Calculated properties

wurtzite-stannite CZTS, under biaxial strain of -2.4% in the (010) plane
functional: hybrid DFT (HSE06)
computed bandgap energy: 1.48 eV

Au4MnTe4 [I-42m]
functional: AM05
near-Fermi-level density of states (DOS, window half-width ≈ 0.2 eV): 0.442 states/eV per atom
spin polarization near the Fermi level: 27.06 %
largest local magnetic moment (spin contribution): 3.989 Bohr magnetons